| Formula | Space group | System | Method | Result |
|---|---|---|---|---|
| Ti6NbAl5 | #10 | at 12 GPa | r²SCAN | longest Nb bond length in the first coordination shell 2.913 Å; change in cell volume -7.909 % |
| Nb2Mo3Se10 | #8 | -1.2% biaxial strain in the (001) plane | r²SCAN+D3(BJ) | longest Nb bond length in the first coordination shell 2.616 Å; strain along the (001) plane normal 0.397 % |
| Nb3Mo13 | Amm2 | - | r²SCAN | longest Nb bond length in the first coordination shell 2.772 Å |
| Nb3WMo3 | #42 | -1.5% uniaxial strain along [010] | r²SCAN | longest Nb bond length in the first coordination shell 3.322 Å; ⟨ε⊥⟩ 0.541 % |
| NbGeO4 | #65 | -2% biaxial strain in the (001) plane | r²SCAN | longest Nb bond length in the first coordination shell 2.050 Å; strain along the (001) plane normal 1.743 % |
| Nb6Cr | #12 | +2% biaxial strain in the (010) plane | r²SCAN | longest Nb bond length in the first coordination shell 3.470 Å; strain along the (010) plane normal -2.325 % |
| Nb2TaSiGe5 | #5 | +2.4% biaxial strain in the (001) plane | r²SCAN | longest Nb bond length in the first coordination shell 2.963 Å; strain along the (001) plane normal -0.762 % |